Ag2CuSn (P21/m), (010) surface, 6.9 Å film
functional: DFT-PBEsol
average nearest-neighbor distance: 2.726 Å
separation of the film's two opposite outermost atomic planes: 4.964 Å
minimum interatomic distance: 2.636 Å

wolframite-type nickel tungstate(001), 5.0 Å film
functional: DFT-PBE
average nearest-neighbor distance: 1.817 Å
separation of the film's two opposite outermost atomic planes: 4.282 Å
minimum interatomic distance: 1.798 Å

CrB-type tantalum monoboride(001), 6.3 Å film
functional: DFT-PBEsol
average nearest-neighbor distance: 2.054 Å
separation of the film's two opposite outermost atomic planes: 4.578 Å
minimum interatomic distance: 1.793 Å

orthorhombic molybdenum digermanide(010), 3.5 Å film
functional: DFT-PBE
average nearest-neighbor distance: 2.540 Å
separation of the film's two opposite outermost atomic planes: 1.943 Å
minimum interatomic distance: 2.536 Å

chalcopyrite silver gallium telluride(110), 8.9 Å film
functional: DFT-PBEsol
average nearest-neighbor distance: 2.617 Å
separation of the film's two opposite outermost atomic planes: 7.683 Å
minimum interatomic distance: 2.520 Å

CoNiAl2(100) (Pmma), 6.1 Å film
functional: DFT-PBEsol
average nearest-neighbor distance: 2.414 Å
separation of the film's two opposite outermost atomic planes: 4.319 Å
minimum interatomic distance: 2.374 Å

L12 TiPt3(111), 6.8 Å film
functional: DFT-PBEsol
average nearest-neighbor distance: 2.692 Å
separation of the film's two opposite outermost atomic planes: 4.442 Å
minimum interatomic distance: 2.683 Å

VCoSi (F-43m), (110) surface, 7.6 Å film
functional: DFT-r2SCAN
average nearest-neighbor distance: 2.252 Å
separation of the film's two opposite outermost atomic planes: 5.641 Å
minimum interatomic distance: 2.231 Å

TiCrSe2(10-10) (P-3m1), 12.7 Å film
functional: DFT-PBE
average nearest-neighbor distance: 2.563 Å
separation of the film's two opposite outermost atomic planes: 11.74 Å
minimum interatomic distance: 2.475 Å

IrRh3As4I4, 2D form
functional: DFT-PBEsol
average nearest-neighbor distance: 2.536 Å
thickness excluding van der Waals radii: 2.840 Å
lattice constant a: 7.549 Å
average distance between Rh and its 3 nearest neighbours: 2.410 Å
average distance between Ir and its 3 nearest neighbours: 2.405 Å

RbLaO2 (R-3m), (11-20) surface, 7.5 Å film
functional: DFT-PBE
average nearest-neighbor distance: 2.411 Å
separation of the film's two opposite outermost atomic planes: 5.948 Å
minimum interatomic distance: 2.240 Å

GeSe2 (germanium diselenide) (P-3m1), 2D form, 1 layer
functional: PBE+D3(BJ)
average nearest-neighbor distance: 2.569 Å
thickness excluding van der Waals radii: 3.045 Å
lattice constant a: 3.585 Å

GeSb2Te4 (GST124) (R3m), 2D form, 2 layers
functional: rev-vdW-DF2
average nearest-neighbor distance: 2.987 Å
thickness excluding van der Waals radii: 24.98 Å
average interlayer spacing: 13.90 Å

PdNiSi2(010) (P2_1/m), 8.4 Å film
functional: DFT (LDA)
average nearest-neighbor distance: 2.262 Å
separation of the film's two opposite outermost atomic planes: 6.614 Å
minimum interatomic distance: 2.184 Å

Hf2ZrTi2N5 (I4/mmm), (110) surface, 8.8 Å film
functional: DFT-PBEsol
average nearest-neighbor distance: 2.103 Å
separation of the film's two opposite outermost atomic planes: 6.778 Å
minimum interatomic distance: 1.996 Å

TiMoSi2 (Pmn21), (100) surface, 3.9 Å film
functional: DFT-PBEsol
average nearest-neighbor distance: 2.497 Å
separation of the film's two opposite outermost atomic planes: 2.292 Å
minimum interatomic distance: 2.488 Å

NiAsSe(001) (P2_13), 8.8 Å film
functional: DFT-PBE
average nearest-neighbor distance: 2.378 Å
separation of the film's two opposite outermost atomic planes: 7.276 Å
minimum interatomic distance: 2.334 Å

MgZn2O3(11-20) (P3m1), 6.4 Å film
functional: DFT (LDA)
average nearest-neighbor distance: 1.882 Å
separation of the film's two opposite outermost atomic planes: 4.815 Å
minimum interatomic distance: 1.829 Å

rutile titanium dioxide(110), 12.9 Å film
functional: DFT (LDA)
average nearest-neighbor distance: 1.856 Å
separation of the film's two opposite outermost atomic planes: 12.39 Å
minimum interatomic distance: 1.785 Å

RuNiGe2 (P21), (100) surface, 4.8 Å film
functional: DFT-PBE
average nearest-neighbor distance: 2.429 Å
separation of the film's two opposite outermost atomic planes: 3.243 Å
minimum interatomic distance: 2.411 Å

TiSnSe4 (Pmn2_1), 2D form, 1 layer
functional: rVV10
average nearest-neighbor distance: 2.632 Å
thickness excluding van der Waals radii: 3.196 Å
lattice constant a: 3.676 Å
lattice parameter b: 6.687 Å

SrHfO3 (strontium hafnate) (Pnma), (100)-oriented surface, 8.7 Å film
functional: DFT-r2SCAN
average nearest-neighbor distance: 2.105 Å
separation of the film's two opposite outermost atomic planes: 7.630 Å
minimum interatomic distance: 1.922 Å

VSiC2(11-20) (P3m1), 4.7 Å film
functional: DFT-PBEsol
average nearest-neighbor distance: 1.847 Å
separation of the film's two opposite outermost atomic planes: 3.333 Å
minimum interatomic distance: 1.799 Å

V2WGe6(001) (C222), 19.9 Å film
functional: DFT-PBE
average nearest-neighbor distance: 2.564 Å
separation of the film's two opposite outermost atomic planes: 18.17 Å
minimum interatomic distance: 2.458 Å